Calculated properties

Task: estimate the DD-RSH-CAM result for Ar_i in zinc blende BP.
Answer: nearest-neighbour Ar–B distance, charge state +1 1.81 Å and nearest-neighbour Ar–B distance, charge state 0 1.90 Å